Relaxed structures from a DFT study of the gas-phase ligand exchange TaH3Cl2 + SiH4 → TaH4Cl + SiH3Cl

They can include metastable forms and fragments. Learned potentials proposed many of the starting structures.

The reactants' complex (2 Cl, 7 H, 1 Si and 1 Ta atoms, singlet), relaxed in ωB97X-D3(BJ):
11
pbc="F F F"
Ta 0.415 -0.187 1.261
Cl -1.118 1.36 1.946
Cl 2.572 -0.206 0.516
H 0.886 -0.558 2.904
H -0.461 -1.229 0.157
H -0.023 -1.754 1.822
Si -0.481 0.461 -1.73
H 0.224 -0.714 -2.277
H 0.236 0.997 -0.512
H -1.906 0.216 -1.432
H -0.344 1.615 -2.655
